Simulation summary

Crystal  Case  Theory  Remark  Mean bond length ⟨r⟩ of the stretching bonds [Å]  Cartesian force constant of the bonded pair projected onto the bond axis [eV/Å²]  Share of the assigned vibration in the band [%]
α-cristobalite SiO2(101) with 4.9 single silanols per nm²  band of the Si-O stretch of OH bonded to Si (mixed with the motion of the slab's own bonds; the higher in wavenumber of 2 such; one mode per cell) at the reacting site after the step O-H* + Hf(MeCp)2Me(OMe) → O-Hf(MeCp)2(OMe)* + CH4, 1.6 nm² cell  r2SCAN+rVV10  the product may have lower forms  1.609  29.1  52